First-principles data

Compound  Space group  Case  Theory  Dilatation ΔV/V [%]
Zr5Ge3  P63/mcm  at 6 GPa  r2SCAN meta-GGA  -4.201
BaIrRhO6  P312  P = 4 GPa  r2SCAN meta-GGA  -4.433
Pt5SnSb  P4/mmm  P = 12 GPa  r2SCAN meta-GGA  -5.160
AuSe2Br6  P-1  P = 1 GPa  r²SCAN+D3(BJ)  -6.211
SbCl5  P6_3/mmc  P = 0.5 GPa  HSE06+D3  -6.580
SrRuO3  P6_3mc  P = 10 GPa  r2SCAN meta-GGA  -10.04
LaFCl2  R3m  P = 2 GPa  HSE06+D3  -7.910
CuN3  I4_1/amd  P = 4 GPa  r²SCAN+rVV10  -8.577
In3P2Sb  I4/mmm  P = 2 GPa  r2SCAN meta-GGA  -2.663
XeF2  I4/mmm  P = 4 GPa  HSE06+D3  -20.39
In3BN2P2  P3m1  at 3 GPa  r2SCAN meta-GGA  -2.698
GePBr  P6_3mc  P = 1 GPa  r²SCAN+D3(BJ)  -3.224
Sb2S3  R-3c  P = 0.5 GPa  HSE06 hybrid DFT  -4.208
W3GaC2  P63/mmc  at 8 GPa  r2SCAN meta-GGA  -2.811
Ti4TaC5  I4/m  P = 10 GPa  r2SCAN meta-GGA  -3.302
Hf3TiSe8  R-3m  P = 3 GPa  r²SCAN+D3(BJ)  -7.074
ZnHg2SSe2  P3m1  P = 6 GPa  r2SCAN meta-GGA  -6.628
RuB  P-6m2  P = 4.5 GPa  r2SCAN meta-GGA  -1.347
AgCu2Bi4  R-3m  at 6 GPa  r2SCAN meta-GGA  -7.282
PtS2F2  C2/m  P = 4.5 GPa  r²SCAN+rVV10  -11.83
Co2AgCuAl6  P3m1  P = 12 GPa  r2SCAN meta-GGA  -7.613
S  I4/mmm  at 3 GPa  r²SCAN+D3(BJ)  -8.596
K2MgCl2I2  I4/mmm  P = 1.5 GPa  HSE06 hybrid DFT  -6.819
Pt2Au3  R-3m  P = 4 GPa  r2SCAN meta-GGA  -1.890
Ba2Cu2BiAs  P-6m2  P = 0.5 GPa  r2SCAN meta-GGA  -0.997
anti-CdI2-type CTa2  -  P = 7.5 GPa  r2SCAN meta-GGA  -2.564
Hf4NbN4  I4/m  P = 5 GPa  r2SCAN meta-GGA  -1.840
mu-Ta7Co6  -  P = 1.5 GPa  r2SCAN meta-GGA  -0.604
YNbSe4  I4_1/a  P = 2 GPa  HSE06 hybrid DFT  -3.119
TlMgSbBr6  P312  P = 1 GPa  HSE06 hybrid DFT  -6.250
Ti3TaTl2C2  P3m1  P = 4.5 GPa  r2SCAN meta-GGA  -2.862
V5Mn4Cu  P4/mmm  at 6 GPa  r2SCAN meta-GGA  -2.330